DFT results

beta-GaS (P63/mmc) (temperature: 300, carriers: holes, doping: 19) was studied in strained cells' stresses (r2SCAN+rVV10), where its longitudinal modulus, as AMSET was given it equals 64 GPa.

Within strained cells' stresses (r2SCAN+rVV10), Cu2MgGeTe4 (I-42m) (temperature: 600, carriers: electrons, doping: 19) is found to have a longitudinal modulus, as AMSET was given it of 81 GPa.

antiperovskite Mg3SbN was studied in strained cells' stresses (r2SCAN+rVV10), where its longitudinal modulus, as AMSET was given it equals 181 GPa.

Within strained cells' stresses (r2SCAN+rVV10), Pb2Bi2Te4Se (P-3m1) is found to have a longitudinal modulus, as AMSET was given it of 63 GPa.

YCuTe2 (yttrium copper telluride) (P3m1) (temperature: 600, carriers: electrons, doping: 19) was studied in strained cells' stresses (r2SCAN+rVV10), where its longitudinal modulus, as AMSET was given it equals 93 GPa.

Within strained cells' stresses (r2SCAN+rVV10), AgGaTeSe (Cc) is found to have a longitudinal modulus, as AMSET was given it of 77 GPa.

In2O(PO4) (P-1) was studied in strained cells' stresses (r2SCAN+rVV10), where its longitudinal modulus, as AMSET was given it equals 174 GPa.

CuMg2InS4 (I-42m) was studied in strained cells' stresses (r2SCAN+rVV10), where its longitudinal modulus, as AMSET was given it equals 98 GPa.

Within strained cells' stresses (r2SCAN), CuMgInTe3 (C2221) (temperature: 600, bands: hse06, carriers: holes, doping: 19) is found to have a longitudinal modulus, as AMSET was given it of 69 GPa.

Within strained cells' stresses (r2SCAN+rVV10), RbKTe (rubidium potassium telluride) (P4/nmm) is found to have a longitudinal modulus, as AMSET was given it of 24 GPa.

Bi2ScS4Cl (C2/m) was studied in strained cells' stresses (r2SCAN+rVV10), where its longitudinal modulus, as AMSET was given it equals 88 GPa.

Within strained cells' stresses (r2SCAN+rVV10), ordered AgGaTe0.5S1.5 (C2) is found to have a longitudinal modulus, as AMSET was given it of 81 GPa.

Within strained cells' stresses (r2SCAN+rVV10), Sr3P2 (strontium phosphide) (I-42d) is found to have a longitudinal modulus, as AMSET was given it of 70 GPa.

Sr3As4 (strontium arsenide) (Fdd2) was studied in strained cells' stresses (r2SCAN), where its longitudinal modulus, as AMSET was given it equals 74 GPa.

Within strained cells' stresses (r2SCAN+rVV10), Ca2ZnP2 (calcium zinc phosphide) (Cmc21) is found to have a longitudinal modulus, as AMSET was given it of 113 GPa.

Zn5In2Te8 (zinc indium telluride) (C2) (temperature: 900, bands: hse06, carriers: electrons, doping: 19) was studied in strained cells' stresses (r2SCAN+rVV10), where its longitudinal modulus, as AMSET was given it equals 69 GPa.

ordered AgIn0.5Al0.5SeS (C2) was studied in strained cells' stresses (r2SCAN), where its longitudinal modulus, as AMSET was given it equals 78 GPa.

alpha-BiTaO4 (temperature: 600, bands: hse06, carriers: electrons, doping: 19) was studied in strained cells' stresses (r2SCAN+rVV10), where its longitudinal modulus, as AMSET was given it equals 174 GPa.

Y7Cu3Te12 (yttrium copper telluride) (P1) was studied in strained cells' stresses (r2SCAN+rVV10), where its longitudinal modulus, as AMSET was given it equals 72 GPa.

Within strained cells' stresses (r2SCAN+rVV10), YSc3S6 (yttrium scandium sulfide) (P21/m) is found to have a longitudinal modulus, as AMSET was given it of 145 GPa.

Within strained cells' stresses (r2SCAN), LuSnSbO6 (P312) is found to have a longitudinal modulus, as AMSET was given it of 275 GPa.

Within strained cells' stresses (r2SCAN+rVV10), B1 SrTe is found to have a longitudinal modulus, as AMSET was given it of 68 GPa.

BeZnSi2P4 (I-42m) (temperature: 600, bands: hse06, carriers: electrons, doping: 19) was studied in strained cells' stresses (r2SCAN), where its longitudinal modulus, as AMSET was given it equals 189 GPa.

chalcopyrite CuGaSe2 (I-42d) was studied in strained cells' stresses (r2SCAN), where its longitudinal modulus, as AMSET was given it equals 113 GPa.

Within strained cells' stresses (r2SCAN), Al2SiSe (I-42d) is found to have a longitudinal modulus, as AMSET was given it of 114 GPa.

Within strained cells' stresses (r2SCAN), Cd2SnO4 (cadmium tin oxide) (Pbam) is found to have a longitudinal modulus, as AMSET was given it of 226 GPa.

HfSnTe4 (hafnium tin telluride) (Cmc21) was studied in strained cells' stresses (r2SCAN+rVV10), where its longitudinal modulus, as AMSET was given it equals 49 GPa.

wurtzite LaN (P63mc) was studied in strained cells' stresses (r2SCAN+rVV10), where its longitudinal modulus, as AMSET was given it equals 119 GPa.

Bi3SbO7 (P-1) was studied in strained cells' stresses (r2SCAN), where its longitudinal modulus, as AMSET was given it equals 144 GPa.

K2AuP (potassium gold phosphide) (Cmcm) was studied in strained cells' stresses (r2SCAN), where its longitudinal modulus, as AMSET was given it equals 40 GPa.

Within strained cells' stresses (r2SCAN), Mg2TeSe (R3m) is found to have a longitudinal modulus, as AMSET was given it of 63 GPa.

Bi2TeS2 (R3m) was studied in strained cells' stresses (r2SCAN+rVV10), where its longitudinal modulus, as AMSET was given it equals 62 GPa.